[MACE-MPA-0 (machine-learned potential)] titanium orthosilicate (TiSiO4) (P2, no. 3), neutral Ti vacancy (V_Ti) (site 2 of 2), 36-atom supercell, elemental reference states: E_f = 16.27 eV